HSE gives Sc3InGa4O12 in C2/m a calculated E_gap of 4.38 eV.
HSE predicts that cadmium on the calcium site in Ca₂MoO₅ in C2 (substitution level 1/8) has a calculated largest energy gap near the Fermi level of 4.304 eV and a calculated occupied-unoccupied gap of 4.304 eV.
r²SCAN+rVV10 gives NbMo2Pt4Al4 in Cm (remark: doubtful: the average over energy may be far from the value at the Fermi level itself, and can even change the other way) an electronic density of states near the Fermi level (within about 0.4 eV) of 0.509 states/eV per atom.
r²SCAN gives the GaAlAsSb (010) surface in Pmm2 (thickness t = 6.3 Å) an E_surf of 0.71 J m⁻².
EV93 predicts that Re substituting for Mo in TiMo2TaS8 in P-6m2 (1 in 6) has an electronic density of states near the Fermi level (within about 0.4 eV) of 0.435 states/eV per atom and a maximum spin magnetic moment on a single atom of 0.005 μ_B.
LDA (VWN) predicts that CuAgSn₈ in C222 (remark: doubtful: it includes the strain energy of another functional's geometry) has an enthalpy of mixing ΔH_mix from the Ccce end members AgSn₄ and CuSn₄ of 0.438 meV/atom.
HSE gives Ga₂Ti₂O₇ in P2₁/c a calculated direct band gap of 5.240 eV.
TM predicts that the Y₂RhSn (010) surface in P2₁/m (thickness t = 7.7 Å) (remark: doubtful: it includes the strain energy of another functional's geometry) has an E_surf of 1.42 J m⁻².
DD-RSH-CAM predicts that Be₈SeO₇ in P3m1 has a median energy of optical excitations of 13.91 eV.
r²SCAN predicts that Ge₃Si₃C₂ in Pm has a unit cell dimension a of 5.948 Å, a lattice parameter b of 3.515 Å, a cell parameter along the c axis of 6.206 Å, a density of 4.175 g cm⁻³, a mean NN distance of 1.989 Å and an interaxial angle β in the conventional cell of 91.01 °.
GGA-PBEsol predicts that Ba₂PbSrO₄ in Cmmm has a formation energy from the elements of -2.24 eV atom⁻¹.
GGA-PBEsol gives LiNaPb₂Br₄Cl₂ in P1 a calculated E_gap of 3.12 eV.